Within GGA-PBEsol, a neutral vacancy on the iron sublattice (site 4 of 4) in Fe15Ni (Pm-3m) (32-atom cell, Ni-rich growth conditions) is found to have an E_form of 2.31 eV. Within MACE-MPA-0 (machine-learned potential), the neutral oxygen self-interstitial in Ti3Cu2O (P4132) (relative to the pure elements, supercell of 24 atoms) is found to have an E_form of -3.13 eV. Within r2SCAN+rVV10, a neutral H interstitial in IrPd3Ni4Si8 (Cm) (32-atom cell, from the pure elements) is found to have an E_form of 0.88 eV. A neutral Te vacancy (site 1 of 5) in Cd2Hg4STe5 (P3m1) (36-atom cell, from the pure elements) was studied in TM (remark: doubtful: it includes the strain energy of another functional's geometry), where its E_form equals 1.21 eV. Within MACE-MPA-0 (machine-learned potential), a neutral vacancy on the hafnium sublattice in Hf6NO (R-3) (relative to the pure elements, supercell of 32 atoms) is found to have an E_form of 2.84 eV. Within HSE, a neutral vacancy on the platinum sublattice in Pt3In8Ga (Pm-3m) (relative to the pure elements, supercell of 24 atoms) (remark: doubtful: it includes the strain energy of another functional's geometry) is found to have an E_form of 2.43 eV. Within MACE-MPA-0 (machine-learned potential), a neutral vacancy on the strontium sublattice in Sr2Ga3Al (P-6m2) (relative to the pure elements, supercell of 24 atoms) is found to have an E_form of 2.66 eV. A neutral indium-on-selenium antisite defect (site 7 of 8) in In7GaSe8 (P3m1) (relative to the pure elements, supercell of 48 atoms) was studied in LDA (remark: doubtful: it includes the strain energy of another functional's geometry), where its E_form equals 2.74 eV. Within r²SCAN, the neutral nitrogen self-interstitial in rock-salt scandium nitride (32-atom cell, Sc-rich growth conditions) (remark: doubtful: a missing or small moment may come from starting with too little spin, or none) is found to have an E_form of 8.69 eV. A neutral vacancy on the zinc sublattice (site 3 of 3) in Zr4NbZn5 (P4/mmm) (relative to the pure elements, supercell of 40 atoms) was studied in HSE (remark: doubtful: it includes the strain energy of another functional's geometry), where its E_form equals 1.98 eV. A neutral vacancy on the carbon sublattice (next to 6 Ta) in HfTa3C2As2 (P3m1) (relative to the pure elements, supercell of 32 atoms) was studied in HSE (remark: doubtful: it includes the strain energy of another functional's geometry), where its E_form equals 2.23 eV. Within HSE, a neutral gold-on-platinum antisite defect in PtAu4Ag (Cmmm) (relative to the pure elements, supercell of 36 atoms) (remark: doubtful: it includes the strain energy of another functional's geometry) is found to have an E_form of -0.06 eV.